{"formula": "AgTaTeO6", "sg": "Pna2_1, #33", "xc": "DFT-r2SCAN", "atomic volume [Å^3/atom]": 13}
{"formula": "CsLa(SeO3)I2", "sg": "P2_1/m, #11", "xc": "DFT-HSE06", "theoretical electronic band gap [eV]": 5.0}
{"formula": "ZrPo3", "sg": "P2_1/m, #11", "xc": "r²SCAN+rVV10", "D_calc [g/cc]": 9.24, "energy above the convex hull of competing phases [meV/atom]": 1, "cohesion energy [eV atom⁻¹]": 3.90, "DOS at EF [per eV per atom]": 0.329}
{"formula": "Mg6Ni3Mn2O12", "sg": "C2, #5", "xc": "r²SCAN+U", "D_calc [g/cc]": 4.64, "energy above the convex hull of competing phases [meV/atom]": 40}
{"formula": "tantalum borate (TaBO4)", "sg": "I4_1/a, #88", "case": "gap: HSE06, wavelength: 400, thickness: 500", "xc": "r²SCAN with independent particles and HSE06's gap, at long wavelengths", "n(0) (IPA)": 2.21, "long-wavelength birefringence in the independent-particle approximation": 0.071}
{"formula": "Cd2Si3Se7S", "sg": "P1, #1", "xc": "DFT-r2SCAN", "shear modulus [GPa]": 16, "tensile modulus [GPa]": 42}
{"formula": "Tm3O4F", "sg": "R-3m", "xc": "DFT-PBEsol", "atomic volume [Å^3/atom]": 12}
{"formula": "Se2S", "sg": "C2, #5", "case": "temperature: 600, bands: hse06, carriers: holes, doping: 19", "xc": "r²SCAN's bands fitted to HSE06's (with spin-orbit coupling)", "band gap used in the calculation (HSE06 with spin-orbit coupling) [eV]": 2.32}
{"formula": "KTlTe", "sg": "Pnma", "case": "(101) surface", "xc": "r²SCAN+rVV10", "surface formation energy [J/m2]": 0.3}
{"formula": "Rb2KTe3", "sg": "Pbam, #55", "xc": "r²SCAN+rVV10 with independent particles and HSE06's gap, where absorption reaches 1 per μm", "remark": "by direct transitions alone, 0.45 eV above the indirect gap", "photon energy at α = 1 × 10⁴ cm⁻¹ [eV]": 1.34}
{"formula": "cerium tantalate (CeTaO4)", "sg": "P2_1/c, #14", "xc": "DFT-r2SCAN", "atomic volume [Å^3/atom]": 13}
{"formula": "Cs2TlAs3P4 (111)", "sg": "Pnma, #62", "xc": "r²SCAN+rVV10", "surface formation energy [J/m2]": 0.2}
{"formula": "Zn2NiSeO6", "sg": "C2/c, #15", "xc": "r²SCAN+U", "atomic volume [Å^3/atom]": 11}
{"formula": "NaLiB2C2", "sg": "P-6m2, #187", "xc": "TASK", "theoretical TASK lowest direct band gap minus fundamental band gap [eV]": 0.44}
{"formula": "YPaO4", "sg": "I4_1/amd, #141", "xc": "DFT-HSE06", "theoretical electronic band gap [eV]": 4.6}
{"formula": "MnHg2In4Pb2", "sg": "P2/m, #10", "xc": "DFT-r2SCAN", "D_calc [g/cc]": 9.28, "energy above the convex hull of competing phases [meV/atom]": 30, "cohesion energy [eV atom⁻¹]": 2.15, "DOS at EF [per eV per atom]": 0.38}